Calculated properties

| Compound | Space group | System | Theory | Remark | Result |
|---|---|---|---|---|---|
| Pd3Sb2S2 | I213 | neutral Pd-on-Sb antisite, 28-atom cell | DFT-HSE06 | doubtful: the cells may differ in a second way, such as a distortion that only some of them made, so their differences needn't come from the stated change | density of states within about 0.4 eV of the Fermi level 0.247 states/eV per atom |
| Ru4PdSi5 | P4/mmm | - | TM | - | density of states within about 0.2 eV of the Fermi level 0.200 states/eV per atom |
| AgPt12Mg3 | P4/mmm | Li replacing Mg (site 1 of 2), 1 in 6 | HSE12s | - | density of states within about 0.4 eV of the Fermi level 0.606 states/eV per atom |
| NiNb2 | P4/nmm | - | r2SCAN+rVV10 | - | density of states within about 0.4 eV of the Fermi level 0.867 states/eV per atom |
| Hf5Si3 | P63/mcm | Ga replacing Si, 1 in 12 | DFT-HSE06 | - | density of states within about 0.4 eV of the Fermi level 0.353 states/eV per atom |
| BiRhS2 | R-3m | O replacing S, 1 in 14 | DFT-r2SCAN | - | substitution energy -0.2 eV |
| Ni8PdFeMn2 | Amm2 | neutral Fe antisite on the Ni site (site 5 of 5), 24-atom cell | DFT-r2SCAN | - | density of states within about 0.4 eV of the Fermi level 0.526 states/eV per atom; spin polarisation near the Fermi level -40.06 %; net spin moment of the cell 35.27 μB; largest spin moment on one atom 3.776 μB |
| MgAl2O4 (magnesium aluminium oxide) | I41/amd | Pd replacing Mg, 1 in 4 | PBEsol+DMFT | - | largest lasting moment of a d shell in the paramagnet 1.719 μB; largest instantaneous moment of a d shell 1.788 μB |